compound, space group, system, functional, remark, result
BaNd2MnSeS4, I4/mcm, -, DFT-r2SCAN, -, shear modulus 32 GPa; elastic modulus (E) 81 GPa
(OF₂)(CF₄), "P2₁, #4", -, HSE06+D3, -, net magnetic moment μ 0.0 μB per atom
In₄P₂Te₃, "Imm2, #44", (150) face, r2SCAN+rVV10, -, surface energy per unit area 0.6 J m⁻²
TlLa2TaMo2O12, P-1, -, DFT-r2SCAN, -, average volume per atom 15 Å^3/atom
monoclinic Co4Al13, C2/m, -, DFT-r2SCAN, -, shear modulus 74 GPa; elastic modulus (E) 186 GPa
Rb2WSeO6, Pnma, temperature: 300, "Boltzmann equation in PET-MAD, on a structure that the potential relaxed and DFT didn't", -, "average κL at 300 K (MLIP, BTE) 0.90 W/m-K; largest eigenvalue of the κl tensor at 300 K (MLIP + BTE) 1.77 W/m-K; MLIP-BTE phonon thermal conductivity at 300 K, minimised over all directions 0.46 W/m-K; MLIP-based Boltzmann-transport lattice thermal conductivity anisotropy (highest/lowest direction) at 300 K 3.83; orientation-averaged phonon thermal conductivity at 300 K excluding phonon-isotope scattering (BTE with MLIP force constants) 0.90 W/m-K; average phonon linewidth-to-frequency ratio at 300 K from the Boltzmann transport equation with a machine-learned interatomic potential 6.84 %"
K2TaSbO6, R3, -, DFT-r2SCAN, -, shear modulus 35 GPa; elastic modulus (E) 92 GPa
marcasite-type ruthenium ditelluride, -, "temperature: 900, bands: hse06, carriers: electrons, doping: 19", "AMSET without the carriers' screening of phonons (r2SCAN's bands fitted to HSE06's, with spin-orbit coupling)", -, "Seebeck coefficient calculated with AMSET at 900 K and an electron concentration of 10¹⁹ cm⁻³ -547 μV K⁻¹; AMSET power factor at 900 K and optimal electron doping 62.2 μW/(cm K²); (S²σ)_max along the best-performing axis (n-type, T = 900 K, AMSET) 80.1 μW/(cm K²); AMSET n-type PF_best/PF_worst at 900 K and the optimal doping for the best axis 1.8; zT_max (n-type, 900 K, assumed κ_lat) 2.13"
Mn2Cu4Ga9, P-3m1, -, DFT-r2SCAN, -, formation energy from the elements -0.1 eV/atom
Sc₂TeS, "R3m, #160", -, "Boltzmann transport with scattering in proportion to the density of states (r2SCAN's bands fitted to HSE06's, with spin-orbit coupling)", -, "thermopower of the undoped material at 300 K with DOS-proportional scattering 19 μV K⁻¹; S (n-type, 10²⁰ cm⁻³, 300 K, τ ∝ 1/DOS) 8 μV K⁻¹; Seebeck coefficient at 300 K and a hole concentration of 10²⁰ cm⁻³ (scattering rate proportional to the DOS) 28 μV K⁻¹"
Hf₃(BO₃)₄, "I4̄3d, #220", -, DFT-r2SCAN, -, net magnetic moment μ 0.0 μB per atom
Ba₂AuBi, "Fm3̄m, #225", carriers: holes, "a model fitted to full electron-phonon transport (PBEsol, on bands fitted to HSE06's, with spin-orbit coupling)", not converged, "p-type PF_max (averaged over directions, model fitted to full electron-phonon matrix elements) 32 μW/(cm K²)"
rutile-type iron dioxide, -, -, r2SCAN+U, -, formation energy from the elements -1.3 eV/atom
K4CaCu2O4, P41212, -, r2SCAN+U, -, incompressibility 34 GPa
SbTe, "Fm3̄m, #225", -, r2SCAN+rVV10, -, shear modulus 11 GPa; elastic modulus (E) 32 GPa
Sc₂(CN₂)₃ (scandium carbodiimide), "R3̄c, #167", -, DFT-r2SCAN, -, static dielectric constant κ 11
Pd5SbTe4, R-3m, -, DFT-r2SCAN, -, average volume per atom 22 Å^3/atom
CaSn₄Te₅, "P4/nmm, #129", -, r2SCAN+rVV10, -, "lattice thermal conductivity along the most conductive direction at 300 K (BTE, r2SCAN) 2.07 W/m-K"
Fe6GeSi, P4/mmm, -, DFT-r2SCAN, -, net magnetic moment μ 1.8 μB per atom
NiPtS₂Br₂, "P3̄m1, #164", -, r2SCAN+rVV10, -, density 6.30 g/cm³; ΔE vs. competing phases 7 meV/atom; crystal binding energy relative to isolated atoms 3.92 eV/atom
ZnSi₃ON₄, "Cc, #9", -, DFT-r2SCAN, -, formation energy from the elements -1.3 eV/atom
WSI, "F4̄3m, #216", -, DFT-HSE06, -, calculated Eg (direct) 2.01 eV
PtS (platinum(II) sulfide), "P4₂/m, #84", (120) face, DFT-r2SCAN, may be polar, surface energy per unit area 1.2 J m⁻²
Na₄Zn₂SnGeS₈, "P1, #1", -, DFT-HSE06, -, calculated Eg (direct) 3.23 eV